Computed values

1. Mo4SSeTe6, two-dimensional crystal: PBE+D3(BJ) density of states within about 0.2 eV of the Fermi level 0.326 states/eV per atom
2. hafnium zirconium nitride (HfZr3N4) (space group P4/mmm): DFT-PBEsol density of states within about 0.2 eV of the Fermi level 0.309 states/eV per atom
3. Cd (space group P6/mmm): PBE+D3 density of states within about 0.2 eV of the Fermi level 0.371 states/eV per atom
4. SbPbS2 (space group P63/mmc): RPBE density of states within about 0.2 eV of the Fermi level 0.313 states/eV per atom
5. cesium lead mercury bromide (Cs2PbHgBr6) (space group P4/mmm): WC density of states within about 0.2 eV of the Fermi level 0.025 states/eV per atom
6. tungsten phosphide (WP) (space group P63mc): DFT-PBE density of states within about 0.2 eV of the Fermi level 0.662 states/eV per atom
7. Mo-Ru compound MoRu (space group P-6m2), -3.6% biaxial strain in the (0001) plane: DFT-r2SCAN density of states within about 0.2 eV of the Fermi level 0.727 states/eV per atom, mean Fermi velocity 6.287 10⁵ m/s, energy relative to the unstrained cell 82.63 meV/atom, mean in-plane stress, positive in tension -26.77 GPa
8. scandium niobium silicide (ScNbSi4) (space group I4/mmm): DFT-PBE density of states within about 0.2 eV of the Fermi level 0.568 states/eV per atom
9. Pt2BeGa (space group Fm-3m): WC density of states within about 0.2 eV of the Fermi level 0.456 states/eV per atom, mean Fermi velocity 7.300 10⁵ m/s
10. dhcp Al (space group P63/mmc), +0.75% shear strain between [1-100] and [11-20]: DFT-r2SCAN density of states within about 0.2 eV of the Fermi level 0.363 states/eV per atom, mean Fermi velocity 13.55 10⁵ m/s, energy relative to the unstrained cell 0.193 meV/atom, shear stress 0.426 GPa
11. calcium zinc antimonide (CaZn2Sb2) (space group P-3m1): SCAN density of states within about 0.2 eV of the Fermi level 0.034 states/eV per atom
12. Pd (space group Fm-3m): DFT-r2SCAN density of states within about 0.2 eV of the Fermi level 2.049 states/eV per atom, mean Fermi velocity 2.931 10⁵ m/s, shear modulus (Hill average) 42.46 GPa, Young's modulus (Hill average) 118.3 GPa, elastic constant C11 215.5 GPa, elastic constant C12 170.8 GPa; vs experiment: shear modulus 44 GPa (fcc), Young's modulus 124 GPa (298 K), C11 226.2 GPa (280 K), C12 176.1 GPa (0 K, adiabatic)
13. TaHf4C2N3 (space group R-3m): TPSS density of states within about 0.2 eV of the Fermi level 0.282 states/eV per atom
14. A15 Ta3Au, +3% biaxial strain in the (110) plane: DFT-PBEsol density of states within about 0.2 eV of the Fermi level 1.332 states/eV per atom, mean in-plane stress, positive in tension 8.454 GPa
15. MnP-type NiSi: SCAN density of states within about 0.2 eV of the Fermi level 0.240 states/eV per atom
16. Mn2S3 (space group R-3c): LDA (VWN) density of states within about 0.2 eV of the Fermi level 0.644 states/eV per atom, largest spin moment on one atom 1.931 μB
17. fluorite-type PtAl2 (space group Fm-3m), +2% biaxial strain in the (001) plane: DFT-PBE density of states within about 0.2 eV of the Fermi level 0.405 states/eV per atom, mean Fermi velocity 9.709 10⁵ m/s, energy relative to the unstrained cell 6.223 meV/atom, mean in-plane stress, positive in tension 2.949 GPa
18. cubic NbN: DFT-PBE density of states within about 0.2 eV of the Fermi level 0.475 states/eV per atom, mean Fermi velocity 8.579 10⁵ m/s
19. CrTiCN (space group P4/mmm), -3% uniaxial strain along [100], other dimensions held: DFT-PBEsol (remark: not the ground state) density of states within about 0.2 eV of the Fermi level 0.694 states/eV per atom, mean Fermi velocity 3.176 10⁵ m/s, spin polarisation near the Fermi level 48.28 %, largest spin moment on one atom 1.501 μB
20. iron cobalt silicide (FeCoSi4) (space group R-3m): SCAN density of states within about 0.2 eV of the Fermi level 0.560 states/eV per atom
21. Si2CGe (space group P3m1): DFT-PBEsol density of states within about 0.2 eV of the Fermi level 0.256 states/eV per atom, mean Fermi velocity 5.516 10⁵ m/s
22. strontium niobium carbide (SrNb2C2) (space group P2/m), -1% biaxial strain in the (010) plane: DFT-r2SCAN density of states within about 0.2 eV of the Fermi level 0.424 states/eV per atom, energy relative to the unstrained cell 3.301 meV/atom, mean in-plane stress, positive in tension -3.078 GPa
23. Pt-Fe compound PtFe (space group Pm-3m): PW91 (remark: not the ground state) density of states within about 0.2 eV of the Fermi level 1.254 states/eV per atom, mean Fermi velocity 3.424 10⁵ m/s, spin polarisation near the Fermi level -79.50 %, largest spin moment on one atom 2.856 μB; vs experiment: PtFe (chemically ordered): ordered moment 2.8 μB (for Fe, neutron diffraction)
24. ZrTiSiGe (space group Pmmm): PW91 density of states within about 0.2 eV of the Fermi level 0.521 states/eV per atom, mean Fermi velocity 4.034 10⁵ m/s
25. vanadium tungsten nitride (VWN2) (space group P-6m2): DFT-PBE density of states within about 0.2 eV of the Fermi level 0.498 states/eV per atom, mean Fermi velocity 4.271 10⁵ m/s
26. VSnS3Se (space group P3m1): DFT-PBE (remark: doubtful: the average over energy may be far from the value at the Fermi level itself, and can even change the other way) density of states within about 0.2 eV of the Fermi level 0.267 states/eV per atom
27. NbZr3C2Ge2 (space group Cmm2): DFT-PBE density of states within about 0.2 eV of the Fermi level 0.564 states/eV per atom
28. Sc3BPb (space group Pm-3m), +3% shear strain between [110] and [001]: WC density of states within about 0.2 eV of the Fermi level 0.277 states/eV per atom
29. titanium niobium tantalum silicide (Ti2NbTaSi4) (space group Pmmm), -1.6% biaxial strain in the (010) plane: DFT-PBE (remark: doubtful: the k-mesh, or the interpolation on it, may be too coarse) density of states within about 0.2 eV of the Fermi level 0.528 states/eV per atom
30. AuIn4 (space group Ccce): PBEsol+D3 density of states within about 0.2 eV of the Fermi level 0.395 states/eV per atom
31. cubic SrMoO3 (space group Pm-3m): DFT-PBEsol density of states within about 0.2 eV of the Fermi level 0.354 states/eV per atom
32. Ta2Nb2AsP3 (space group Pmm2): optB86b-vdW (remark: doubtful: the k-mesh, or the interpolation on it, may be too coarse) density of states within about 0.2 eV of the Fermi level 0.122 states/eV per atom